HSE06 hybrid DFT gives rhombohedral NiCl$_2$ (nickel chloride) (R$\bar{3}$m, No. 166) a calculated least direct gap of 4.37 eV and a density of 3.07 g/cm³. Experiment gives it a band gap of 4.7 eV and a density of 3.51 g/cm³ (hexagonal).
r²SCAN+U gives rhombohedral Fe4 O13 V3 (R3m, No. 160) a formation energy of -1.9 eV per atom.
r2SCAN meta-GGA predicts that cubic Ga1 Mn2 S4 (Fd$\bar{3}$m, No. 227) has a net magnetic moment of 1.3 μB per atom.
r2SCAN meta-GGA predicts that tetragonal Ca1 K1 O4 Os1 (P4/nmm, No. 129) has a volume of 14 Å³ per atom.
r2SCAN meta-GGA gives cubic Laves phase SrPd$_2$ (Fd$\bar{3}$m, No. 227) a bulk modulus of 91 GPa.
r2SCAN meta-GGA gives trigonal ordered Ba$_{0.5}$Sr$_{0.5}$CuAs (P$\bar{3}$m1, No. 164) a calculated band gap of 0.0 eV.
r2SCAN meta-GGA gives Cs3IrO2 (P42/mnm) (remark: the magnetic order is undecided) a net magnetic moment of 0.3 μB per atom.
r²SCAN+U predicts that cubic perovskite thallium manganese chloride has a bulk modulus of 39 GPa, a shear modulus of 19 GPa and a Young's modulus of 49 GPa.
HSE06 hybrid DFT gives tetragonal Au2 Ca1 F8 (I4/m, No. 87) a calculated band gap of 3.8 eV.
an optimally tuned hybrid (PBE-based) predicts that monoclinic Hf2 N5 Sc1 Ti1 (Cm, No. 8) has a tuned share of exact exchange at short range of 13.5 % and a spread of the Wannier function that it's tuned on of 1.89 Å².
r²SCAN+rVV10 gives triclinic C2 Li2 Mg1 O6 (P$\bar{1}$, No. 2) a net magnetic moment of 0.0 μB per atom.
r²SCAN+U gives rhombohedral Cl6 Cr1 W1 (R3, No. 146) a net magnetic moment of 0.5 μB per atom.